formula  symmetry  method  result
Mn2FePt  I-4m2  r2SCAN meta-GGA  density of states at the Fermi level with spin-orbit coupling 0.52 per eV per atom; SOC-corrected cohesive energy 4.38 eV/atom
PtZrSi2  Cmcm  r2SCAN meta-GGA  density of states at the Fermi level with spin-orbit coupling 0.15 per eV per atom; SOC-corrected cohesive energy 5.89 eV/atom
Zn7Cu5Hf  Imm2  r2SCAN meta-GGA  density of states at the Fermi level with spin-orbit coupling 0.42 per eV per atom; SOC-corrected cohesive energy 2.89 eV/atom
Ta4Ti2C3P3  C2/c  r2SCAN meta-GGA  density of states at the Fermi level with spin-orbit coupling 0.23 per eV per atom; SOC-corrected cohesive energy 7.03 eV/atom
SnCuAg2  P4/mmm  r2SCAN meta-GGA  density of states at the Fermi level with spin-orbit coupling 0.30 per eV per atom
Sc2PtGa  P21/m  r2SCAN meta-GGA  density of states at the Fermi level with spin-orbit coupling 0.43 per eV per atom
PtCaAs  I4_1md  r2SCAN meta-GGA  density of states at the Fermi level with spin-orbit coupling 0.31 per eV per atom
Zn6Au3Ag2  Cmmm  r2SCAN meta-GGA  density of states at the Fermi level with spin-orbit coupling 0.25 per eV per atom